Simulation summary

Calculations on Pd7In (I4/mmm) (+3% uniaxial strain along [100], other dimensions held) with v2-sregTM yield a density of states within about 0.2 eV of the Fermi level of 1.274 states/eV per atom. With r2SCAN, we obtain for HfZrNi4B4 (Cmmm) a density of states within about 0.2 eV of the Fermi level of 0.515 states/eV per atom.